Crystal  Space group  System  Theory  Remark  Result
hydroxylated m-ZrO2(001) slab with 7.5 bridge-bonded OH per nm² of surface  -  C atom (in C5H7O2; bonded to H and 2 C) of reacted acetylacetone (enol) (split into C5H7O2 (on Zr) and H (on O)), coverage 0.93 per nm²  r2SCAN ΔSCF on r2SCAN+rVV10 geometries  not checked against measurements; other products may be lower  C 1s core-level shift with respect to the C bound to H and 2 C atoms in gaseous Hacac -1.19 eV; initial-state part of the C 1s shift (relative to C bonded to H and 2 C in gaseous Hacac) 0.02 eV; final-state (screening) part of the C 1s shift (relative to C bonded to H and 2 C in gaseous Hacac) -1.21 eV
tantalum disilicide  P6222  niobium interstitial migration  DFT-r2SCAN  -  Bader charge of Nb in the lowest-energy configuration 0.45 e; magnetic moment of Nb in the lowest-energy state 0 μ_B; relaxation volume in the lowest-energy state 23.6 Å3; d_min(Nb-Si) in the lowest-energy configuration 2.36 Å; d_min(Nb-Ta) in the lowest-energy configuration 2.59 Å
3C-carborundum  F-43m  silicon-site manganese, 3C polytype, charge +1, spin 1, about Td symmetry, nucleus: Mn with 4 C at 1.92 Å, part of the defect and with the most spin  PBEsol on HSE06 geometries  transition-metal guests' couplings missed their lab check; may be spin-contaminated; the orbital term is left out, and may be large  ⁵⁵Mn Fermi contact parameter -75.6 MHz; ⁵⁵Mn dipolar HFC constant (A∥ − A_iso)/2 0.00 MHz
amorphous oxide of Ga and Zn in the atomic ratio 1:2  -  Ga atom (bonded to 4 O; 3.88 Å from the defect) at interstitial H (charge +1; as a hydroxyl; nearest metals Zn at 2.3 Å, Zn at 2.4 Å, Ga at 2.5 Å, Zn at 2.8 Å and Zn at 3.0 Å)  LAK on r2SCAN geometries  such values missed their lab check; a learned potential made the glass  quadrupole interaction constant C_Q of the ⁷¹Ga nucleus -18.0 MHz
ZnTe (F-43m) with I replacing 1.56% of the Te atoms (2.8×10²⁰ cm⁻³)  -  periodic array of neutral dopants, at the undoped r2SCAN+rVV10 lattice  DFT-r2SCAN  the same calculation in HSE06 missed its lab check  spin-orbit correction to the optical effective mass m*_opt in a rigid-band model of the pristine host at equal electron density 1 %
amorphous SiO2 with 4.1 OH per nm²  -  band of the O-H stretch of hydrogen-bonded OH bonded to Hf and Si (one mode per cell) at the reacting site before the step O-H* + O-HfI3* → (O)2HfI2* + HI (earlier: HfI4 binds at O-H and loses I as HI), 1.5 nm² cell  DFT-PBEsol  not checked against measurements; one small patch, and a learned potential made the glass; rough, from few k-points  in-plane IR intensity per cell (x + y) 1400 km/mol
monoclinic (P21/c) ZrO2 with Nd on 6.25% of the cation sites and compensating vacancies on 1.56% of the O sites  -  clamped to the polar phase's (001) plane at -2% biaxial strain, in its own lowest orientation, one quasi-random Zr30Nd2O63 cell  r2SCAN+rVV10  -  mean Born effective charge on Nd atoms 4.20 e; mean Born effective charge on Zr atoms 5.29 e; mean Born effective charge on O atoms -2.65 e
bare θ-TaN(0001), ending in Ta  -  ordered monolayer of the thiol C6H6S (R-SH → RS* + ½ H2, R = phenyl), 3.36 molecules per nm², 1 per cell  optB88-vdW on rev-vdW-DF2 geometries  not checked against measurements; the uncoated surface has a lower, rebuilt form; a ring has leant over, and binds through its carbons  energy change per molecule on reaction of the gas with the uncoated surface (negative if energy is released) -3.81 eV
individual Re atom on the (100) surface of Cu  -  -  RPBE  the same calculation in r2SCAN+rVV10 missed its lab check on metal adatoms; functionals disagree on its spin  energy of adsorption from the free atom (negative for stable adsorption) -2.683 eV
SiHCl2CH3 + Al(CH3)3 → SiHCl(CH3)2 + Al(CH3)2Cl (gas-phase ligand exchange)  -  -  PW6B95-D3(BJ)//ωB97X-D3(BJ)  not checked against measurements  enthalpy barrier at 298 K with respect to the free reactants on the singlet potential energy surface 58.1 kJ/mol
niobium(IV) carbide  Fm-3m  chlorine trapped by the carbon vacancy, Cl next to 6 Nb and 12 C  PBEsol on rescaled r2SCAN geometries  not checked against measurements; the small cell strains the interstitial, raising its energy  interstitial Cl–vacancy binding energy without zero-point correction (positive = attractive) 4.70 eV; trapping energy of interstitial chlorine at the vacancy (positive if trapping is favourable, including r2SCAN zero-point energy) 4.70 eV
gas-phase ion-pair formation e⁻ + TeH(OtBu) → TeH⁻ + OtBu⁺ (rearranged) + e⁻  -  -  r2SCAN-D4//ωB97X-D3(BJ)  not checked against measurements  thermochemical onset at 0 K 5.86 eV
rhombohedral yttrium oxide fluoride  -  yttrium-site rhenium  DD-RSH-CAM  a charge may not be stable  emission linewidth at 300 K for hole capture by the +1 charge state 0.94 eV
bare Ag(111)  -  ordered monolayer of the carboxylic acid C12H22O2 (R-COOH → RCOO* + ½ H2, R = undec-10-enyl)  optB88-vdW on rev-vdW-DF2 geometries  this kind of calculation missed its lab check  most favourable monolayer density in terms of energy per molecule (of 3.97, 4.63 and 5.56) 5.56 molecules/nm²
HNMe2 adsorbed on β-Si3N4(0001) with 6.0 Cl and 6.0 NH per nm²  -  coverage 0.67 per nm², intact  RPBE-D3//r2SCAN+rVV10  not checked against measurements  adsorption energy, negative when adsorption is favourable -0.29 eV
gaseous Ge(NH2)4  -  name: tetraaminogermane  G0W0@ωB97X-D3(BJ)//ωB97X-D3(BJ)  -  BE of occupied level 7 (levels counted from the highest, degeneracies grouped) 16.6 eV; BE of occupied level 8 (levels counted from the highest, degeneracies grouped) 17.9 eV
cubic yttrium(III) oxide  Ia-3  yttrium-site hafnium adjacent to oxygen-site fluorine, in its lowest form at each charge  DFT-r2SCAN  the pair may not be bound; not checked against measurements  defect relaxation volume in charge state +2 at EF = E_VBM -5.2 Å3; relaxation volume in charge state +2 with the Fermi level at the conduction band minimum 3.5 Å3; min. slope of formation energy vs. (001) biaxial tensile strain across orientational variants of the defect, q = +2, EF = VBM 38 meV/%; max. slope of formation energy vs. (001) biaxial tensile strain across orientational variants of the defect, q = +2, EF = VBM 58 meV/%; minimum ∂E_form/∂ε over orientations, uniaxial tension along [110] with lateral relaxation, charge state +2, Fermi level at Ev 10 meV/%; formation energy change per unit tensile strain under [110] uniaxial stress, highest value over orientations, q = +2, EF at the valence band maximum 24 meV/%
an As vacancy near the interface of HfO2 on Ga-terminated GaAs(001)  -  7.6 Å into the GaAs from interface 1, the upper cation-terminated (001) face of GaAs against HfO2, at a site bonded to 4 Ga  DFT-r2SCAN  one site in one model; one charge is only metastable; the same calculation in HSE06 missed its lab check  (+3/+2) charge transition level above the VBM of GaAs -0.25 eV; (+3/+1) charge transition level above the VBM of GaAs -0.43 eV; (+2/+1) charge transition level above the VBM of GaAs -0.61 eV
DB_In (back bonds to 2 P + 1 O) near the Al2O3/InP interface on the In-terminated (001) face of InP  -  0.4 Å into the InP from interface 2, the lower cation-terminated (001) face of InP against Al2O3, total charge 0, reaction: In• + NH3 → In-NH2 + H  DFT-HSE06  one path at one site in one model; the released atom ends up bonded, not free; not checked against measurements  ΔETS vs. DB⁰ + NH3(g) 1.64 eV; final-state energy on the reaction path, measured from the unreacted neutral dangling bond and isolated NH3 0.80 eV
CO2* dissociation to CO* + O* on the Ni/Si termination of NiSi(111), CO-precovered at 8.6 nm⁻²  -  1.16 nm² cell  harmonic transition-state theory on r2SCAN+rVV10//rev-vdW-DF2  the same calculation in rev-vdW-DF2 missed its lab check on clean surfaces' barriers; the layer rearranges into a higher form than its reference, and a lower one may exist; the surface itself rearranges  log10 of the backward rate constant in site⁻¹ s⁻¹ at 300 °C and unit coverages 4.7
Co  P63/mmc  step along [-12-10] on the (10-10) surface, unreconstructed, terrace ending in a close pair of planes, one layer high, from the vicinal (30-31) surface with terraces 11.9 Å wide, second lowest-energy edge termination in PBEsol, whose least coordinated atom is Co with 6 neighbours  RPBE on rescaled PBEsol geometries  the same calculation in r2SCAN+rVV10 missed its lab check  E_step per period along the step 551 meV; ledge energy per unit length 219.0 meV/Å
OH-functionalized amorphous HfO2 (6.7 groups/nm²)  -  reaction O-H* + InMe3 → O-InMe2* + CH4 (first ligand exchange), 1.19 nm² cell  r2SCAN+rVV10  one patch of a glass that a learned potential made  saddle-point distance R(H···C) of the bond formed in the reaction 1.40 Å; saddle-point distance R(In···O) of the bond formed in the reaction 3.18 Å; saddle-point distance R(O···H) of the bond broken in the reaction 1.25 Å; saddle-point distance R(In···C) of the bond broken in the reaction 2.41 Å; transition-state ν_imag (lower bound) 1136 cm^-1
Br/Si(100)-(2×1) (two Br per dimer, one on each atom)  -  one impact of a neutral 25 eV F atom, incident along the normal, on a line that passes 0.93 Å from Br 2.1 Å above the top and 0.70 Å from Si at the top, slab at 0 K, depths below the host's highest atom, negative above it  r2SCAN molecular dynamics  one trajectory, not a mean  distance from the impinging particle to its closest neighbor after 26.1 fs of simulation time 2.22 Å; distance from the impinging particle to its closest neighbor after 30.4 fs of simulation time 2.57 Å; distance from the impinging particle to its closest neighbor after 44.7 fs of simulation time 1.12 Å; distance from the impinging particle to its closest neighbor after 68.4 fs of simulation time 2.15 Å; distance from the impinging particle to its closest neighbor after 160 fs of simulation time 1.71 Å; distance from the impinging particle to its closest neighbor after 363.5 fs of simulation time 1.65 Å
amorphous oxide of In and Ga in the atomic ratio 1:2  -  Ga atom (neighbours O at 1.86, 1.88, 1.89 and 1.89 Å; H at 2.06 Å; nearest metal Ga at 3.13 Å; 2.06 Å from the defect) at an O vacancy with one H 3.7 Å away (charge 0; as H on metal; the missing O was bonded to 3 Ga; the metals nearest to the vacant site are Ga at 1.8 Å, Ga at 1.9 Å, In at 2.7 Å, Ga at 2.9 Å and Ga at 3.8 Å)  LAK on r2SCAN geometries  a learned potential made the glass; this form is never the stable one in HSE06  integrated s spin density within the atom's PAW sphere 0.009 electrons; p component of the local spin magnetization in the PAW sphere 0.009 electrons; d-projected spin population within the atomic PAW sphere 0.001 electrons
amorphous Ga2O3  -  Ga atom (bonded to 5 O at 1.85 to 2.10 Å) (the higher in coupling of 2 such), defect-free, quenched sample 7  r2SCAN with semicore states  such values missed their lab check; a learned potential made the glass  quadrupole interaction constant C_Q of the ⁷¹Ga nucleus -6.3 MHz
diamond-cubic Ge  Fd-3m  Bi on Ge's site next to C on Ge's site, at the measured lattice, charge 0, spin 1/2, about C3v symmetry  r2SCAN on HSE06 geometries  -  spin population summed over all Bi atoms 0.05 electrons; spin population summed over all C atoms 0.35 electrons; spin population summed over all Ge atoms 0.60 electrons
amorphous hydrogenated silicon with 10 at.% hydrogen content (simulated as H12Si108)  -  reaction Si-H + HBr → Si-Br + H2 of one molecule with one Si-H bond, at one 1.49 Å bond picked for a low transition state, with the attacked Si bonded to H at 1.49, Si at 2.32, Si at 2.32 and Si at 2.35 Å, and the leaving H to 1 Si  r2SCAN+rVV10  not checked against measurements; a learned potential made the glass; some cells of the glass have a lower form  encounter complex energy relative to the infinitely separated molecule and glass -0.11 eV
isolated slab with 6 metal-atom layers built from bulk ferroelectric Pca21 ZrO2 in the (001) orientation  -  polar axis c, 1×2 cell, with 2 × (OH⁻ added on the positive face and H⁺ added on the negative face), doped with 2 Sc for Zr and 1 O vacancy per 53 Å² cell, dopants in the outermost cation layer at the polarization's negative face  PBEsol on r2SCAN+rVV10 geometries  the same calculation in r2SCAN+rVV10 missed its lab check; the doped film is only metastable with the dopants in the middle; includes a lasting rearrangement of the host with the dopants in the middle; includes a rearrangement of a face with the dopants in the middle  segregation energy relative to the film centre, negative if favourable -0.320 eV per Sc
an extra Ta atom in amorphous Si3N4  -  mean over cells' lowest sites  DFT-r2SCAN  not checked against measurements; a learned potential made the glass; the guest binds to a flaw of the glass in some cells  triple donor level (+3/+2) above Ev 0.61 eV; double donor level (+2/+1) above Ev 1.00 eV
bilayer of α-In2Se3-type In2Te3 (fourfold side down) on α-In2Se3-type In2Te3 (fourfold side up) in AcBbA CbBaC stacking  -  sites lettered from the bottom, anions in capitals  optB86b-vdW  not checked against measurements  E_VBM − E_vac (top side) -5.590 eV; conduction-band minimum (CBM) measured from the upper-surface vacuum level -5.202 eV
gaseous MeN=CH2  -  name: N-methylmethanimine  binary-encounter-Bethe (BEB) theory on G0W0 levels//ωB97X-D3(BJ)  not checked against measurements  total electron-impact ionization cross section at 12 eV 0.234 Å²; total electron-impact ionization cross section at 15 eV 0.876 Å²; total electron-impact ionization cross section at 20 eV 2.45 Å²; total electron-impact ionization cross section at 30 eV 4.97 Å²; total electron-impact ionization cross section at 50 eV 7.14 Å²; total electron-impact ionization cross section at 70 eV 7.65 Å²
the gas-phase addition VOCl3 + SiH2Cl2 → V(SiH2ClO)Cl4  -  -  r2SCAN-D4//ωB97X-D3(BJ)  not checked against measurements  enthalpy barrier at 298 K with respect to the free reactants on the singlet potential energy surface 98.1 kJ/mol